DFT results

HSE06 predicts that niobium on the indium site (NbIn) in hexagonal InYO3 (P63cm, #185) (1 out of 6) has a substitution energy of -1.90 eV.